DFT results

At the PBEsol level, B2 cobalt aluminide shows a formation energy per atom of -0.6 eV per atom. When it is measured, the formation enthalpy is -0.572 eV/atom (298 K).
At the PBE level, Na4SrCaV8O24 [P422] (remark: doubtful: the cell isn't fully relaxed) shows a mean atomic volume of 15 Å^3/atom.